First-principles data

Crystal, Case, Functional, Remark, Initial-state oxygen 1s core-electron binding energy minus its mean value in the film without defects [eV], "ΔE_B(O 1s, initial state) with respect to the same site in the defect-free cell [eV]"
"InGaZnO4 (amorphous, low density, 4.75 g/cm³)", "O atom (bonded to 2 In and 1 Ga; 3.42 Å from the defect) at interstitial H (charge +1; as a hydroxyl; nearest metals Zn at 2.6 Å, In at 2.6 Å, In at 2.7 Å, Ga at 3.3 Å and Ga at 3.6 Å)", DFT (r2SCAN), "not checked against measurements; a learned potential made the glass; includes a lasting rearrangement of the glass; without the cell's charged background, about 0.2 eV higher per unit of positive charge; with the core hole its sign may differ", -0.17, -0.12
amorphous In-Ga mixed oxide with a molar In-to-Ga ratio of 1:5, "O atom (bonded to 1 In and 2 Ga; 2.65 Å from the defect) at interstitial H (charge -1; as a hydroxyl; nearest metals Ga at 2.5 Å, In at 2.6 Å, Ga at 2.7 Å, Ga at 3.0 Å and Ga at 3.1 Å)", DFT (r2SCAN), "not checked against measurements; a learned potential made the glass; metals trap two of the electrons, and in HSE06 such forms are almost never as stable as charge +1; without the cell's charged background, about 0.2 eV higher per unit of positive charge; with the core hole its sign may differ", -0.50, -0.26
a-In–Ga–Zn–O with cation ratio In:Ga:Zn = 10:1:1, "O atom (bonded to 4 In; 3.70 Å from the defect) at an O vacancy (charge +2; the missing O was bonded to 4 In; nearest metals In at 2.2 Å, In at 2.5 Å, In at 2.6 Å, In at 2.6 Å and In at 3.7 Å)", DFT (r2SCAN), "not checked against measurements; a learned potential made the glass; without the cell's charged background, about 0.2 eV higher per unit of positive charge; with the core hole its sign may differ", 0.59, 0.18
amorphous Ga-Zn mixed oxide with a molar Ga-to-Zn ratio of 1:2, "O atom (bonded to 1 Ga and 3 Zn; 2.92 Å from the defect) at an O vacancy (charge 0; the missing O was bonded to 4 Zn; nearest metals Zn at 1.5 Å, Zn at 1.5 Å, Zn at 1.8 Å, Ga at 2.9 Å and Zn at 3.0 Å)", DFT (r2SCAN), not checked against measurements; a learned potential made the glass; with the core hole its sign may differ, 0.33, 0.16
a-In–Ga–Zn–O with cation ratio In:Ga:Zn = 3:2:1, "O atom (bonded to 1 In and 2 Ga; 2.85 Å from the defect) at interstitial H (charge +1; as a hydroxyl; nearest metals Ga at 2.4 Å, Ga at 2.7 Å, In at 2.8 Å, Ga at 3.1 Å and Ga at 3.4 Å)", DFT (r2SCAN), "not checked against measurements; a learned potential made the glass; without the cell's charged background, about 0.2 eV higher per unit of positive charge; with the core hole its sign may differ", 0.41, 0.20
amorphous In-Ga-Zn oxide (In:Ga:Zn = 2:1:1), "O atom (of a hydroxyl; neighbours In at 2.10 Å (which has 5 O), In at 2.17 Å (5 O), In at 2.27 Å (6 O); H at 0.997 Å; 1.0 Å from the defect) at interstitial H (charge +1; as a hydroxyl; nearest metals In at 2.4 Å, In at 2.5 Å, Ga at 2.6 Å, In at 2.8 Å and In at 3.0 Å)", DFT (r2SCAN), "not checked against measurements; a learned potential made the glass; without the cell's charged background, about 0.2 eV higher per unit of positive charge; with the core hole its sign may differ", 1.19, 1.70
amorphous In-Zn mixed oxide with a molar In-to-Zn ratio of 1:3, "O atom (of a hydroxyl; neighbours In at 2.25 Å (which has 5 O), In at 2.27 Å (6 O), In at 2.34 Å (6 O); H at 0.994 Å; 0.99 Å from the defect) at interstitial H (charge -1; as a hydroxyl; nearest metals Zn at 2.6 Å, In at 2.7 Å, In at 2.8 Å, Zn at 2.9 Å and Zn at 2.9 Å)", DFT (r2SCAN), "not checked against measurements; a learned potential made the glass; it may ionize in a larger cell; metals trap two of the electrons, and in HSE06 such forms are almost never as stable as charge +1; without the cell's charged background, about 0.2 eV higher per unit of positive charge; with the core hole its sign may differ", 0.75, 0.66
Ga2O3 in the amorphous phase, "O atom (bonded to 3 Ga; 3.27 Å from the defect) (the lower in shift of 2 such) at interstitial H (charge +1; as a hydroxyl; nearest metals Ga at 2.4 Å, Ga at 2.5 Å, Ga at 2.6 Å, Ga at 2.7 Å and Ga at 3.2 Å)", DFT (r2SCAN), "not checked against measurements; a learned potential made the glass; without the cell's charged background, about 0.2 eV higher per unit of positive charge; with the core hole its sign may differ", -0.19, 0.34
amorphous In-Ga mixed oxide with a molar In-to-Ga ratio of 1:1, "O atom (bonded to 1 In and 2 Ga; 2.75 Å from the defect) at interstitial H (charge -1; as H on metal; nearest metals Ga at 1.7 Å, Ga at 2.2 Å, In at 2.3 Å, In at 2.9 Å and Ga at 3.1 Å)", DFT (r2SCAN), "not checked against measurements; a learned potential made the glass; usually not the lowest form at this charge; includes a lasting rearrangement of the glass; without the cell's charged background, about 0.2 eV higher per unit of positive charge; with the core hole its sign may differ", -0.01, -0.09
a-In–Ga–Zn–O with cation ratio In:Ga:Zn = 3:1:2, "O atom (bonded to 2 In and 1 Zn; to 2 In and 2 Zn without the defect; 2.21 Å from the defect) at interstitial H (charge +1; as a hydroxyl; nearest metals Zn at 2.3 Å, Zn at 2.5 Å, Zn at 2.5 Å, In at 2.6 Å and In at 2.7 Å)", DFT (r2SCAN), "not checked against measurements; a learned potential made the glass; without the cell's charged background, about 0.2 eV higher per unit of positive charge; with the core hole its sign may differ", 0.01, -0.45
amorphous In-Ga-Zn oxide (In:Ga:Zn = 1:1:4), "O atom (bonded to 2 Ga and 1 Zn; 3.71 Å from the defect) at an O vacancy (charge +2; the missing O was bonded to 2 In, 1 Ga and 1 Zn; nearest metals In at 1.9 Å, Zn at 2.0 Å, Ga at 2.4 Å, In at 2.6 Å and Zn at 3.2 Å)", DFT (r2SCAN), "not checked against measurements; a learned potential made the glass; without the cell's charged background, about 0.2 eV higher per unit of positive charge; with the core hole its sign may differ", 0.33, -0.20
a-In–Ga–Zn–O with cation ratio In:Ga:Zn = 1:3:2, "O atom (of a hydroxyl; neighbours Ga at 2.01 Å (which has 5 O), Zn at 2.14 Å (4 O), In at 2.33 Å (6 O); H at 0.985 Å; 0.98 Å from the defect) at interstitial H (charge +1; as a hydroxyl; nearest metals Ga at 2.5 Å, Zn at 2.7 Å, In at 2.8 Å, Ga at 3.4 Å and Ga at 3.4 Å)", DFT (r2SCAN), "not checked against measurements; a learned potential made the glass; without the cell's charged background, about 0.2 eV higher per unit of positive charge; with the core hole its sign may differ", 1.42, 1.41
a-In–Ga–Zn–O with cation ratio In:Ga:Zn = 4:2:3, "O atom (bonded to 2 In and 2 Zn; 3.59 Å from the defect) at an O vacancy (charge +2; the missing O was bonded to 1 Ga and 2 Zn; nearest metals Zn at 2.0 Å, Ga at 2.1 Å, Zn at 2.3 Å, In at 3.5 Å and Ga at 3.6 Å)", DFT (r2SCAN), "not checked against measurements; a learned potential made the glass; without the cell's charged background, about 0.2 eV higher per unit of positive charge; with the core hole its sign may differ", 0.69, 0.52
amorphous In-Ga-Zn oxide (In:Ga:Zn = 4:1:1), "O atom (of a hydroxyl; neighbours In at 2.11 Å (which has 5 O), Zn at 2.12 Å (4 O), Zn at 2.42 Å (5 O); H at 0.985 Å; 0.99 Å from the defect) at interstitial H (charge -1; as a hydroxyl; nearest metals Zn at 2.3 Å, Ga at 2.5 Å, In at 2.5 Å, Zn at 2.7 Å and Ga at 2.8 Å)", DFT (r2SCAN), "not checked against measurements; a learned potential made the glass; it may ionize in a larger cell; metals trap two of the electrons, and in HSE06 such forms are almost never as stable as charge +1; without the cell's charged background, about 0.2 eV higher per unit of positive charge; with the core hole its sign may differ", 0.40, 0.10
In2O3 in the amorphous phase, "O atom (bonded to 4 In; 3.37 Å from the defect) at an O vacancy holding one H (charge +1; as H on metal; the missing O was bonded to 3 In; nearest metals In at 1.9 Å, In at 2.0 Å, In at 2.9 Å, In at 3.6 Å and In at 3.7 Å)", DFT (r2SCAN), "not checked against measurements; a learned potential made the glass; without the cell's charged background, about 0.2 eV higher per unit of positive charge; with the core hole its sign may differ", 0.02, -0.07
amorphous In-Zn mixed oxide with a molar In-to-Zn ratio of 1:1, "O atom (bonded to 2 In and 1 Zn; 3.49 Å from the defect) at interstitial H (charge -1; as a hydroxyl; nearest metals In at 2.6 Å, In at 2.7 Å, In at 2.7 Å, Zn at 2.9 Å and Zn at 3.1 Å)", DFT (r2SCAN), "not checked against measurements; a learned potential made the glass; metals trap two of the electrons, and in HSE06 such forms are almost never as stable as charge +1; includes a lasting rearrangement of the glass; without the cell's charged background, about 0.2 eV higher per unit of positive charge; with the core hole its sign may differ", -0.10, 0.21
a-In–Ga–Zn–O with cation ratio In:Ga:Zn = 1:3:6, "O atom (bonded to 1 In, 2 Ga and 1 Zn; 2.43 Å from the defect) at an O vacancy (charge 0; the missing O was bonded to 2 In, 1 Ga and 1 Zn; nearest metals Zn at 1.8 Å, In at 1.8 Å, Ga at 2.3 Å, In at 2.6 Å and Zn at 3.3 Å)", DFT (r2SCAN), not checked against measurements; a learned potential made the glass; it may ionize in a larger cell; with the core hole its sign may differ, 0.23, 0.34
amorphous In-Zn mixed oxide with a molar In-to-Zn ratio of 1:2, "O atom (neighbours Zn at 1.99 Å (which has 4 O), Zn at 2.01 Å (4 O), In at 2.14 Å (5 O), In at 2.31 Å (6 O); 2.35 Å from the defect) at interstitial H (charge -1; as H on metal; nearest metals Zn at 1.5 Å, In at 2.2 Å, Zn at 2.5 Å, In at 2.6 Å and Zn at 2.8 Å)", DFT (r2SCAN), "not checked against measurements; a learned potential made the glass; usually not the lowest form at this charge; includes a lasting rearrangement of the glass; without the cell's charged background, about 0.2 eV higher per unit of positive charge; with the core hole its sign may differ", -0.01, -0.38
amorphous Ga-Zn oxide (Ga:Zn = 1:5), "O atom (bonded to 1 Ga and 2 Zn; 3.10 Å from the defect) at an O vacancy holding one H (charge +1; as H on metal; the missing O was bonded to 1 Ga and 2 Zn; nearest metals Ga at 1.9 Å, Zn at 2.0 Å, Zn at 2.6 Å, Zn at 2.8 Å and Zn at 2.9 Å)", DFT (r2SCAN), "not checked against measurements; a learned potential made the glass; includes a lasting rearrangement of the glass; without the cell's charged background, about 0.2 eV higher per unit of positive charge; with the core hole its sign may differ", -0.26, 0.27
amorphous Ga-Zn mixed oxide with a molar Ga-to-Zn ratio of 2:1, "O atom (bonded to 2 Ga and 1 Zn; 3.74 Å from the defect) at interstitial H (charge -1; as a hydroxyl; nearest metals Ga at 2.5 Å, Ga at 2.5 Å, Zn at 2.6 Å, Zn at 2.7 Å and Ga at 3.1 Å)", DFT (r2SCAN), "not checked against measurements; a learned potential made the glass; metals trap two of the electrons, and in HSE06 such forms are almost never as stable as charge +1; includes a lasting rearrangement of the glass; without the cell's charged background, about 0.2 eV higher per unit of positive charge; with the core hole its sign may differ", -0.14, 0.02
amorphous In-Zn mixed oxide with a molar In-to-Zn ratio of 1:5, "O atom (bonded to 1 In and 3 Zn; 2.39 Å from the defect) at an O vacancy (charge +2; the missing O was bonded to 4 Zn; nearest metals Zn at 1.9 Å, Zn at 2.3 Å, Zn at 2.3 Å, Zn at 2.6 Å and Zn at 3.1 Å)", DFT (r2SCAN), "not checked against measurements; a learned potential made the glass; without the cell's charged background, about 0.2 eV higher per unit of positive charge; with the core hole its sign may differ", 0.25, 0.31
a-In–Ga–Zn–O with cation ratio In:Ga:Zn = 1:1:2, "O atom (bonded to 2 Ga and 1 Zn; 3.74 Å from the defect) at interstitial H (charge -1; as H on metal; nearest metals Ga at 1.7 Å, In at 1.9 Å, Zn at 2.7 Å, In at 3.1 Å and Zn at 3.2 Å)", DFT (r2SCAN), "not checked against measurements; a learned potential made the glass; usually not the lowest form at this charge; without the cell's charged background, about 0.2 eV higher per unit of positive charge; with the core hole its sign may differ", -0.07, 0.08
amorphous In-Ga mixed oxide with a molar In-to-Ga ratio of 1:2, "O atom (bonded to 1 In and 3 Ga; to 1 In and 2 Ga without the defect; 2.47 Å from the defect) at interstitial H (charge -1; as H on metal; nearest metals In at 1.9 Å, In at 1.9 Å, Ga at 2.7 Å, Ga at 2.8 Å and Ga at 3.3 Å)", DFT (r2SCAN), "not checked against measurements; a learned potential made the glass; usually not the lowest form at this charge; without the cell's charged background, about 0.2 eV higher per unit of positive charge; with the core hole its sign may differ", -0.11, 0.14
a-In–Ga–Zn–O with cation ratio In:Ga:Zn = 2:2:1, "O atom (bonded to 2 In and 1 Ga; 3.04 Å from the defect) at interstitial H (charge +1; as a hydroxyl; nearest metals Ga at 2.5 Å, Zn at 2.6 Å, In at 2.8 Å, In at 2.8 Å and In at 3.0 Å)", DFT (r2SCAN), "not checked against measurements; a learned potential made the glass; without the cell's charged background, about 0.2 eV higher per unit of positive charge; with the core hole its sign may differ", -0.30, 0.10